| formula | space group | case | method | remark | highest zone-center phonon [cm⁻¹] |
|---|---|---|---|---|---|
| TiNbVW | F-43m, No. 216 | under 3 GPa | GGA-PBEsol | without LO-TO splitting | 248 |
| MgPtCuPb | F-43m, No. 216 | - | r²SCAN | without LO-TO splitting | 215 |
| Na2AgInSe2 | P-6m2, No. 187 | - | r²SCAN | without LO-TO splitting | 179 |
| Sc3InN4 | Pmmn | - | r²SCAN | without LO-TO splitting | 656 |